Simulation summary

| compound | case | functional | remark | result |
|---|---|---|---|---|
| a-Ga-Zn-O (cation ratio Ga:Zn = 1:5) | Zn atom (bonded to 4 O; 3.86 Å from the defect) at an O vacancy (charge +2; the missing O was bonded to 4 Zn; nearest metals Zn at 2.3 Å, Zn at 2.4 Å, Zn at 2.6 Å, Zn at 3.3 Å and Zn at 3.4 Å) | r2SCAN meta-GGA | not checked against measurements; a learned potential made the glass; without the cell's charged background, about 0.2 eV higher per unit of positive charge; with the core hole its sign may differ | initial-state Zn 1s binding-energy shift (relative to its element's mean in the defect-free film) -0.59 eV; initial-state Zn 1s binding-energy shift (relative to the same atom without the defect) 0.02 eV |
| a-In-Zn-O (cation ratio In:Zn = 1:3) | Zn atom (bonded to 4 O; 3.84 Å from the defect) at an O vacancy (charge 0; the missing O was bonded to 1 In and 3 Zn; nearest metals In at 1.7 Å, Zn at 1.8 Å, Zn at 2.1 Å, Zn at 2.5 Å and In at 3.3 Å) | r2SCAN meta-GGA | not checked against measurements; a learned potential made the glass; it may ionize in a larger cell; with the core hole its sign may differ | initial-state Zn 1s binding-energy shift (relative to its element's mean in the defect-free film) -0.23 eV; initial-state Zn 1s binding-energy shift (relative to the same atom without the defect) 0.00 eV |
| a-Ga-Zn-O (cation ratio Ga:Zn = 2:1) | Zn atom (bonded to 3 O and 1 H; to 3 O without the defect; 1.82 Å from the defect) at interstitial H (charge -1; as H on metal; nearest metals Ga at 1.6 Å, Zn at 1.8 Å, Zn at 3.0 Å, Ga at 3.4 Å and Ga at 3.4 Å) | r2SCAN meta-GGA | not checked against measurements; a learned potential made the glass; usually not the lowest form at this charge; without the cell's charged background, about 0.2 eV higher per unit of positive charge; with the core hole its sign may differ | initial-state Zn 1s binding-energy shift (relative to its element's mean in the defect-free film) -0.38 eV; initial-state Zn 1s binding-energy shift (relative to the same atom without the defect) -0.23 eV |
| amorphous In-Zn oxide (In:Zn = 1:5) | Zn atom (bonded to 4 O; 3.21 Å from the defect) at an O vacancy holding two H (charge 0; as two H on metals; the missing O was bonded to 2 In and 2 Zn; nearest metals Zn at 2.1 Å, Zn at 2.1 Å, In at 2.2 Å, In at 2.8 Å and Zn at 3.2 Å) | r2SCAN meta-GGA | not checked against measurements; a learned potential made the glass; with the core hole its sign may differ | initial-state Zn 1s binding-energy shift (relative to its element's mean in the defect-free film) 0.23 eV; initial-state Zn 1s binding-energy shift (relative to the same atom without the defect) -0.26 eV |
| amorphous In-Zn oxide (In:Zn = 1:2) | Zn atom (bonded to 4 O; 2.45 Å from the defect) at interstitial H (charge -1; as a hydroxyl; nearest metals In at 2.4 Å, Zn at 2.5 Å, Zn at 2.5 Å, In at 2.6 Å and Zn at 3.4 Å) | r2SCAN meta-GGA | not checked against measurements; a learned potential made the glass; it may ionize in a larger cell; metals trap two of the electrons, and in HSE06 such forms are almost never as stable as charge +1; without the cell's charged background, about 0.2 eV higher per unit of positive charge; with the core hole its sign may differ | initial-state Zn 1s binding-energy shift (relative to its element's mean in the defect-free film) 0.04 eV; initial-state Zn 1s binding-energy shift (relative to the same atom without the defect) -0.10 eV |
| In-Ga-Zn oxide (amorphous, 1:2:1 metal atomic ratio) | Zn atom (neighbours O at 1.98, 1.98, 2.00 and 2.01 Å; nearest metal Ga at 2.79 Å), melt-quench model no. 6, without defects | r2SCAN meta-GGA | not checked against measurements; a learned potential made the glass | initial-state Zn 1s binding-energy shift (relative to its element's mean in the defect-free film) 0.02 eV |
| a-Ga-Zn-O (cation ratio Ga:Zn = 1:2) | Zn atom (with a share of the trapped electrons; neighbours O at 1.93, 1.98 and 2.08 Å; nearest metal Zn at 2.43 Å; 1.8 Å from the defect) at an O vacancy (charge 0; the missing O was bonded to 1 Ga and 3 Zn; nearest metals Zn at 1.4 Å, Zn at 1.8 Å, Zn at 1.8 Å, Ga at 3.2 Å and Zn at 3.2 Å) | r2SCAN meta-GGA | not checked against measurements; a learned potential made the glass; includes a lasting rearrangement of the glass; with the core hole its sign may differ | initial-state Zn 1s binding-energy shift (relative to its element's mean in the defect-free film) 0.49 eV; initial-state Zn 1s binding-energy shift (relative to the same atom without the defect) 0.66 eV |